Computed values

At the PBEsol level, a neutral interstitial O atom in yttrium aluminum silicide (YAlSi) in P31m, no. 157 (27-atom cell, from the pure elements) shows a formation enthalpy of -3.33 eV.
At the PBEsol level, the (101) surface of intermetallic TaPt in P4/mmm, no. 123 (18.4 Å film) shows an E_surf of 2.50 J m-2.
At the r2SCAN level, MgZn2-type CaCd2 shows a calculated energy band gap of 0.00 eV.
At the PBEsol level, Zn substituting for Al (site 1 of 2) in intermetallic TiCoAl in P63/mmc, no. 194 (1 in 12) shows an energy of substitution of 0.45 eV.